First-principles data

PBE+D3(BJ) run on 1T-SnS2, antimony at the tin position (Sb_Sn), 1-in-9 replacement finished: substitution energy = 1.08 eV
MS2 run on GaAl2As2P (space group Cm), (010) surface, 6.0 Å film finished: electron affinity = 5.00 eV
LDA run on CsPbBrCl2 (space group No. 31) finished: volume = 31.6 Å³ per atom
PET-OMat-S (machine-learned potential) run on In3PAsSb(100) surface (space group No. 44), t_film = 4.4 Å finished: surface energy = 0.35 J/m²